{"formula": "zirconium disilicide", "sg": "Cmcm", "case": "copper impurity atoms dissolved, chemical potentials bounded by the elemental phases or spontaneous vacancy formation, competing compounds not considered", "xc": "PBEsol on r²SCAN geometries", "remark": "the same calculation in r2SCAN missed its lab check", "equilibrium activation energy Q for diffusion via Zr vacancies in the Zr-rich limit, measured from its lowest-energy site [eV]": 11.55, "Q (V_Si mechanism, equilibrium, Zr-rich, from the most stable site) [eV]": 1.49, "Q (V_Zr mechanism, equilibrium, Si-rich, from the most stable site) [eV]": 5.86, "equilibrium activation energy Q for diffusion via Si vacancies in the Si-rich limit, measured from its lowest-energy site [eV]": 2.62}
{"formula": "reaction Si2H6* → SiH3SiH2* + H* on Si-terminated tetragonal MoSi2(112) precovered with 3.6 (Cp) per nm²", "case": "slab area 1.65 × 10⁻¹⁴ cm² per cell", "xc": "rev-vdW-DF2", "remark": "the layer rearranges into a higher form than its reference, and a lower one may exist; the search may have missed a lower arrangement of the layer", "breaking Si-H bond distance at the TS [Å]": 1.72, "magnitude of the imaginary frequency at the transition state in the rigid-slab approximation [cm-1]": 125, "net adsorbate charge at the transition state from Bader analysis [e]": -0.28, "ZPVE correction to the forward barrier height [eV]": -0.09}
{"formula": "α-cristobalite SiO2(101) with 4.9 single silanols per nm²", "case": "band of the O-H stretch of OH bonded to Hf and Si (one mode per cell) at the reacting site after the step Hf-O-H* + GaMe3 → Hf-O-GaMe2* + CH4 (earlier: HfCl4 binds at O-H and loses Cl as HCl, then H2O replaces the grafted group's Cl with OH, releasing HCl (three times)), 1.6 nm² cell", "xc": "PBEsol", "remark": "not checked against measurements; the product may have lower forms; rough, from few k-points", "infrared intensity per cell, sum of the two in-plane polarizations [km/mol]": 230}
{"formula": "monoclinic Hf0.25Zr0.75O2, space group P21/c, doped with lanthanum (12.5% of cation sites) and containing 3.12% compensating oxygen vacancies", "case": "fully relaxed Zr21Hf7La4O62 supercell, one special quasi-random structure", "xc": "HSE06 on r²SCAN+rVV10 geometries", "remark": "not checked against measurements; the polar phase is strongly distorted", "relative energy with respect to the ferroelectric Pca2_1 phase [meV per formula unit]": -22.0}
{"formula": "amorphous Ga2O3", "case": "Ga atom (bonded to 6 O at 1.92 to 2.12 Å), defect-free, quenched sample 7", "xc": "LAK on r²SCAN geometries", "remark": "such values missed their lab check; a learned potential made the glass", "C_Q(⁷¹Ga) [MHz]": -17.9}
{"formula": "the reaction CH2C(C)CC* → CHC(C)CC* + H* on Al/Ru-terminated RuAl(110)", "xc": "harmonic transition-state theory on RPBE//rev-vdW-DF2", "log10(k1/s⁻¹), forward step, T = 200 °C": 1.6, "log10(k1/s⁻¹), forward step, T = 300 °C": 3.6, "log10(k1/s⁻¹), forward step, T = 400 °C": 5.0, "lg(k_rev/s⁻¹) at 300 °C, site-normalised, unit coverages": 9.4}
{"formula": "c-silicon", "case": "substitutional Mn dopant (Mn_Si), q = +1, S = 2/2, without phonon–carrier scattering, n_def = 1×10²⁰ cm⁻³", "xc": "PBEsol (partly with r²SCAN force constants) + T-matrix and Boltzmann transport", "remark": "the same calculation in r2SCAN missed its lab check on dopants that give free carriers; leaves out scattering by the defect's spin or reorientation; from a small supercell, whose images affect the defect strongly; sensitive to a small gap between the defect's levels", "κL reduction at 300 K [%]": 50, "increase in thermal resistivity at 300 K [m K/kW]": 7.6}
{"formula": "monoclinic HfO2", "sg": "P21/c", "case": "Ba on Hf's site next to interstitial Li, charge 0, spin 1/2, about C1 symmetry, nucleus: Ba with 8 O at 2.37 to 3.21 Å, part of the defect, 4.41 Å from the atom with the most spin", "xc": "HSE06", "remark": "this charge is never the stable one", "¹³⁷Ba nuclear quadrupole coupling constant [MHz]": -109, "asymmetry parameter η": 0.86, "Voronoi spin population of the atom [electrons]": 0.013, "local s-channel spin population (PAW-sphere projection) [electrons]": 0.001, "PAW-sphere p spin population of the atom [electrons]": 0.009, "d contribution to the site's PAW-sphere spin magnetisation [electrons]": 0.004}
{"formula": "O vacancy plus added NH near the interface between amorphous La2O3 and the amorphous SiO2 beneath it", "case": "1.8 angstroms inside the La2O3 (amorphous) from interface 1", "xc": "HSE06", "remark": "one site in one model; a metastable level; the passivant doesn't stay bonded at the defect; its depth differs with its charge; this method missed its lab check", "(-1/-2) charge transition level above the VBM of amorphous La2O3 [eV]": 3.60}
{"formula": "a-InGaZnO (In:Ga:Zn = 5:1:3)", "case": "O atom (bonded to 1 Ga and 2 Zn; 2.27 Å from the defect) at an O vacancy (charge +2; the missing O was bonded to 1 In and 3 Zn; nearest metals Zn at 2.2 Å, In at 2.2 Å, Zn at 2.3 Å, Zn at 2.3 Å and In at 2.8 Å)", "xc": "HSE06 on r²SCAN geometries", "remark": "such values missed their lab check; a learned potential made the glass", "¹⁷O C_Q [MHz]": 5.67}
{"formula": "fragmentation of surface-bound Al(CH3CH(CH2)CH3)F2 into AlF2 and CH3CH(CH2)CH3 adsorbates on the aluminum-terminated (10-11) facet of Ni2Al3", "xc": "RPBE//rev-vdW-DF2", "ETS − EIS, with the adsorbed reactant as initial state [eV]": 0.78, "transition-state energy relative to the gas-phase reactant [eV]": -0.88}
{"formula": "W-substituted rutile GeO2 (P42/mnm) ([W] = 1.5×10²¹ cm⁻³, 4.17% of Ge sites)", "case": "neutral dopant array, unrelaxed cell (undoped r2SCAN lattice), site symmetry mmm, SOC off", "xc": "HSE06 on r²SCAN geometries", "remark": "not checked against measurements; another form is close in energy, and other methods may prefer it", "valence-band shift ΔEv relative to the undoped crystal, aligned at the host cores [eV]": -0.016, "unfolded weight at the valence band edge Ev [%]": 99, "W contribution to the valence band maximum [%]": 0.1, "valence band edge spin splitting (minority minus majority) [eV]": 0.014, "host-core-aligned shift of the conduction band minimum (CBM) with doping [eV]": 0.181, "unfolded spectral weight of the conduction band minimum [%]": 95}
{"formula": "B4 zinc oxide", "case": "Na–In complex (Na_Zn–In_Zn), charge 0, Cs symmetry, local vibrational mode: the only one, in a phonon gap", "xc": "r2SCAN", "remark": "its lab check passed, but had no case like this", "mode frequency (harmonic) [cm-1]": 281}
{"formula": "fluorinated h-La2O3(0001) with F, rearranged, in which 1.7 O/nm² have each become 2 F", "case": "reaction O(surface) + 2 HF(g) → 2 F(surface) + H2O(g), periodic surface cell, 1.20 nm² in area", "xc": "RPBE//r²SCAN+rVV10", "remark": "not checked against measurements", "average reaction energy from zero to this coverage [eV]": -1.45, "coverage-averaged reaction energy, 0.8 nm⁻² → this coverage [eV]": -1.82}
{"formula": "interstitial Ti in amorphous Al3O3N", "case": "charge state 0, averaged over cells", "xc": "r2SCAN", "remark": "a learned potential made the glass", "atoms-in-molecules charge of Ti in the pre-migration state [e]": 1.29, "M_tot at the migration IS [Bohr magnetons]": 2, "d_min(Ti–X), X = any atom, migration initial state [Å]": 2.05, "glass strain energy at the initial minimum of the migration path [eV]": 7.31}
{"formula": "substitutional C on a Si site at the tetragonal MoSi2(110)/bcc Ta(110) coincidence interface", "case": "1 solute per 1.06 nm², 3:7 surface unit cell match, twist angle 24.7°, Ta strain 1.4% and -3.1%", "xc": "PBEsol", "remark": "the same calculation in r2SCAN missed its lab check; an idealized interface, with no sites tried inside the Ta; the conductor would break within itself first", "Rice-Wang strengthening energy per solute atom (positive = strengthening, negative = embrittling), solute remaining on the MoSi2 surface [eV]": 0.30}
{"formula": "ScAl", "sg": "Pm-3m", "case": "V_Al–S complex, 1 Al and 4 Sc around the S atom, energy to form the vacancy counted, S2 gas as the S source, removed Al placed in a pure Al reservoir", "xc": "r²SCAN+rVV10 on rescaled r²SCAN geometries", "remark": "not checked against measurements", "solution energy E_sol excluding zero-point energy [eV]": -1.22, "solution energy including r2SCAN zero-point energy [eV]": -1.18}
{"formula": "aqueous [ReO3(C6H5O2)(H2O)] complex", "case": "octahedral, singlet, ligand bound by 1 phenolic O and 1 phenolic OH, protonated at coordinated phenolic O; ligand, in any protonation state: catecholate", "xc": "ωB97M-V/SMD//B3LYP-D4 with 12 explicit outer waters", "remark": "a species often fell apart among outer waters", "net intrinsic atomic orbital charge of the outer-sphere water molecules [e]": 0.27}
{"formula": "clean Mo(110)", "case": "one impact of a neutral 35 eV Ar atom, polar angle 0°, aim offset 0.1 Å from the middle of the largest open gap between the top atoms, incoming line 1.56 Å from Mo (top) and 1.72 Å from Mo (top), 0 K substrate, at the moment the projectile feels the largest force", "xc": "RPBE on r²SCAN geometries", "remark": "not checked against measurements; one trajectory, not a mean", "potential energy referenced to the undisturbed surface and a distant projectile [eV]": 18.75}
{"formula": "α-In2Se3-type monolayer of Al2SeTe2 (Se-Al-Te-Al-Te from the bottom)", "case": "homogeneous switching, fixed lattice constants, start: fourfold cation beneath, sixfold above, s = all-atom path length, polar state with fourfold cation beneath", "xc": "r²SCAN+rVV10", "remark": "not checked against measurements", "energy relative to the initial state at s = 4.93 Å [meV per 5-atom cell]": 81.9}
{"formula": "indium arsenide", "sg": "F-43m", "case": "compressed along the [100] axis, cell otherwise free to relax", "xc": "RPBE", "true stress in compression at 12% strain [GPa]": 3.92, "true stress in compression at 14% strain [GPa]": 4.29, "true stress in compression at 16% strain [GPa]": 4.60, "true stress in compression at 18% strain [GPa]": 4.83, "true stress in compression at 20% strain [GPa]": 5.03, "true stress in compression at 22% strain [GPa]": 5.13}
{"formula": "cobalt disilicide", "sg": "Fm-3m", "case": "beryllium impurity atoms dissolved, chemical potentials bounded by the elemental phases or spontaneous vacancy formation, competing compounds not considered", "xc": "PBEsol on r²SCAN geometries", "remark": "not checked against measurements", "equilibrium interstitial diffusion activation energy Q in the Co-rich limit, measured from its lowest-energy site [eV]": 2.54, "equilibrium interstitial diffusion activation energy Q in the Si-rich limit, measured from its lowest-energy site [eV]": 3.11}
{"formula": "dissociation of adsorbed SiCl2CH3 into adsorbed CH3 and SiCl2 on the Si-terminated Mo5Si3(110) surface", "xc": "harmonic transition-state theory on r²SCAN+rVV10//rev-vdW-DF2", "remark": "the same calculation in rev-vdW-DF2 missed its lab check on barriers", "log10(k1/s⁻¹), forward step, T = 200 °C": 0.5, "log10(k1/s⁻¹), forward step, T = 300 °C": 2.7, "log10(k1/s⁻¹), forward step, T = 400 °C": 4.2, "lg(k_rev/s⁻¹) at 300 °C, site-normalised, unit coverages": 1.1}
{"formula": "thermal ALD of Ni on Ni(111) from Ni(tmeda)Cl2, then HI, then H2", "case": "doses: 10 Pa for 2 s then 100 Pa for 10 s then 100 Pa for 10 s, with 5 s purges, tmeda: tetramethylethylenediamine", "xc": "a mean-field microkinetic model on r²SCAN+rVV10//rev-vdW-DF2 (worse than guessing on published processes)", "remark": "this model missed its lab check; the model has no sink for the precursor's carbon, so any that stays limits growth; the precursor may be bound too weakly, as this method favours another spin", "lowest deposition temperature within the ALD window, scanned from 50 to 400 °C [°C]": 275}
{"formula": "outward diffusion of F at the Al-terminated NiAl(100) surface", "case": "the most weakly bound atom of an adsorbed layer of 4.5 F atoms/nm² (3 per cell), with the others left on the surface, from its most stable site 2.15 to 4.3 Å deep to that up to 2.15 Å deep", "xc": "rev-vdW-DF2", "remark": "not checked against measurements", "overall energy barrier without zero-point correction [eV]": 0.12, "ZPE correction to the activation energy [eV]": -0.01, "ν0(300 °C) [s⁻¹]": 4.5e+12}
{"formula": "IGZO", "sg": "P2/m", "case": "O–Ga complex (O_i–Ga_Zn), cation-ordered cell, M = 0 μB at charge +1, M = 1 μB at charge 0, metastable structure in charge state +1", "xc": "HSE06", "remark": "a lower electronic state was found; one charge is never the lowest (negative U); the pair isn't bound at some charges; from an extrapolated curve; such values missed their lab check", "Franck–Condon energy EFC in final charge state 0, from the ground-state geometry of initial charge state +1 [eV]": 4.17}
{"formula": "P-3m1 HfS2 doped with 6.2×10^20 cm^-3 Re on Hf sites (4.17% substitution)", "case": "layered bulk, neutral dopants in a periodic supercell, undoped r2SCAN+rVV10 lattice parameters, without SOC", "xc": "r²SCAN on r²SCAN+rVV10 geometries", "remark": "not checked against measurements", "Re character of the CBM [%]": 17, "exchange splitting of the conduction band minimum (minority minus majority spin) [eV]": -0.211}
{"formula": "polar orthorhombic (Pca21) ZrO2 with Nd on 6.25% of the cation sites and compensating vacancies on 1.56% of the O sites", "case": "(001) film at +2% biaxial strain, one quasi-random Zr30Nd2O63 cell, uniform polarization reversal with oxygen crossing the cation planes, through Pbcm", "xc": "r²SCAN+rVV10", "remark": "not checked against measurements", "switching barrier Eb [meV per formula unit]": 135.1, "relative energy of the reversed state (initial state = 0, dopants not redistributed) [meV per formula unit]": 5.2, "half the switched polarization along c [μC/cm²]": 69.1}
{"formula": "gaseous AlCl3(py)", "case": "name: trichloro(pyridine)aluminium", "xc": "G0W0@ωB97X-D3(BJ)//ωB97X-D3(BJ)", "remark": "not checked against measurements", "ionisation energy of occupied level 14, counted from the highest, degenerate levels grouped [eV]": 17.7, "ionisation energy of occupied level 15, counted from the highest, degenerate levels grouped [eV]": 19.4, "ionisation energy of occupied level 16, counted from the highest, degenerate levels grouped [eV]": 22.1, "ionisation energy of occupied level 17, counted from the highest, degenerate levels grouped [eV]": 24.0, "ionisation energy of occupied level 18, counted from the highest, degenerate levels grouped [eV]": 24.5, "ionisation energy of occupied level 19, counted from the highest, degenerate levels grouped [eV]": 25.8}
{"formula": "5-coordinated surface site of FeF3 (01-12)", "case": "reaction FeCl* + 2 F* → Fe vacancy + FeF2Cl(g) at a top Fe atom (originally bonded to 5 F), periodic surface cell, 1.33 nm² in area", "xc": "r²SCAN+rVV10", "remark": "not checked against measurements; a state may be metastable", "desorption energy of the volatile etch product [eV]": 4.69}
{"formula": "antipolar orthorhombic (Pbca) Hf0.5Zr0.5O2 with Sr on 3.12% of the cation sites and compensating vacancies on 1.56% of the O sites", "case": "clamped to the polar phase's (001) plane at -1% biaxial strain, in its own lowest orientation, one quasi-random Zr16Hf15SrO63 cell", "xc": "r²SCAN+rVV10", "remark": "not checked against measurements", "shortest pseudocubic lattice parameter [Å]": 4.996, "intermediate pseudocubic lattice constant [Å]": 5.117, "longest pseudocubic lattice parameter [Å]": 5.209}
{"formula": "MFM capacitor at V = 0 (film: Pca21 Hf0.5Zr0.5O2 (001), both electrodes: TaN (111) with Ta termination)", "case": "8 cation planes thick, ordered alloy, rock-salt TaN strained to fit the film, abrupt single-domain model, polarization counted from cubic fluorite, with 1/2 O removed and 1/2 N added for each outermost cation at its top interface, polarized toward the top interface", "xc": "r²SCAN+rVV10", "remark": "not checked against measurements; an electrode reconstructed; a band edge is near the Fermi level in r2SCAN+rVV10, so carriers may spill into the film", "normal component of the zero-field polarization for the geometry of the film's central layers, measured from centrosymmetric cubic fluorite [μC/cm²]": 45.7, "electric displacement at the centre of the film [μC/cm²]": 43.7}